Simulation summary

Calculations on a regular Ge-Ge bond with added H near the interface of nitrided GeO2 on Ge(001) (1.1 Å into the Ge from interface 2) with r²SCAN (remark: one site in one model; a metastable level in HSE06; the passivant doesn't stay bonded at the defect; the defect moves or rebonds away from this site; its depth differs with its charge; the same calculation in HSE06 missed its lab check) yield a defect level (0/-1) above E_V of germanium of 0.13 eV. Calculations on H_i close to the Ge(001)–Al2O3 boundary (0.5 Å into the amorphous Al2O3 from interface 2, the lower (001) face of Ge against Al2O3, bonded to 1 O at charge +1, bonded to 1 O at charge -1) with r²SCAN (remark: one site in one model; one charge is only metastable; the H stays a proton, with its electrons on the stack's own atoms; not converged with the cell's size; the same calculation in HSE06 missed its lab check) yield a defect level (+1/-1) above E_V of germanium of 0.41 eV and a defect level (0/-1) above E_V of germanium of -0.63 eV.